DFT results

formula & space group & method & result \\
\hline
PdP2S6 & C2, No. 5 & r²SCAN+rVV10 & elastic constant (C46) -0.7 GPa \\
Pt8Ta & I4/mmm, No. 139 & r2SCAN & mean interband ε2 from 800 to 2500 nm 49 \\